HSE06 on r²SCAN geometries predicts that a Ga atom (bonded to 5 O; to 4 O without the defect; 3.13 Å from the defect) at interstitial H (charge +1; as a hydroxyl; nearest metals Ga at 2.4 Å, Ga at 2.5 Å, Zn at 2.7 Å, Ga at 3.0 Å and Ga at 3.1 Å) in amorphous form of InGaZnO4 (remark: such values missed their lab check; a learned potential made the glass) has a ⁷¹Ga quadrupolar coupling constant C_Q of 8.9 MHz.